First-principles data

The (100) face of Rh$_{2}$PdSn (space group I4/mmm) (8.1 Å thick) was studied in DFT-PBEsol, where its surface energy σ equals 1.8 J/m2.
CsRbAgAuSSe (space group P1) was studied in DFT-HSE06, where its mean nearest-neighbour (NN) spacing equals 2.727 Å, its avg. distance from Ag to its 4 NNs equals 2.653 Å and its avg. distance from Au to its 4 NNs equals 2.623 Å.
$\mathrm{As_{Si}}$ (next to 4 Nb, 9 Si and 1 Ti) in TiNb$_{2}$Si$_{6}$ (space group C222) (1/24 substitution) was studied in DFT-r2SCAN, where its substitutional energy equals 0.2 eV.
The (100) face of CaPd$_{2}$GeSi (space group I4mm) (8.4 Å thick) was studied in DFT-r2SCAN, where its mean nearest-neighbour (NN) spacing equals 2.524 Å, its film thickness measured between the outermost atomic centers equals 6.775 Å and its min. internuclear distance equals 2.359 Å.
$\mathrm{V_{Ni}}$ (q = 0) (next to 4 Mn, 4 Ni and 4 Pt) in Mn$_{2}$FePt$_{2}$Ni$_{7}$ (space group Cmmm) (supercell of 24 atoms) was studied in DFT-r2SCAN, where its average outward relaxation of the first-neighbor shell around the defect equals -0.012 Å and its maximum host-atom displacement equals 0.078 Å.
Within DFT-r2SCAN, the (11-20) surface of CsIrS2 (space group P63/mmc) (7.5 Å film) is found to have an ionization potential of 3.1 eV.
Within optB86b-vdW, Pd$_{5}$Al$_{6}$ (space group C2/m) (remark: doubtful: it includes the strain energy of another functional's geometry) is found to have an E$_{f}$ of -0.8 eV atom⁻¹.
Within SCAN+rVV10, $\mathrm{Sb_{Se}}$ (next to 1 Hg and 3 Mg) in MgHgSe$_{2}$ (space group Pmn2$_{1}$) (1/16 substitution) (remark: doubtful: it includes the strain energy of another functional's geometry) is found to have a substitutional energy of 3.0 eV.
ordered MoS<sub>0.5</sub>Te<sub>0.5</sub>Se (space group Pm) was studied in DFT (LDA) (remark: doubtful: it includes the strain energy of another functional's geometry), where its energy of mixing ΔE$_{mix}$ (reference states: Mo$_{2}$STe$_{3}$ and Mo$_{2}$SSe$_{3}$, both in space group Pm) equals -11.76 meV/atom.
$\mathrm{Ta_{As}}$ (q = 0) (next to 1 As, 1 Mo, 2 Ta and 1 W) in TaW$_{2}$MoAs$_{6}$ (space group Cm) (30-atom cell, μ$_{i}$ = μ$_{i}$(pure element)) was studied in DFT-PBEsol, where its formation energy equals 2.1 eV.
A neutral Al interstitial in BaAl2S4 (space group P4/nbm) (28-atom cell) was studied in DFT-r2SCAN (remark: doubtful: two programs disagree under PBEsol), where its maximum atom-resolved spin moment equals 0.401 Bohr magnetons.
Mg substituting for Nb in Nb2C (space group P-3m1) (1 in 18) was studied in PET-MAD-S 1.6 (machine-learned potential), where its substitutional energy equals 1.4 eV.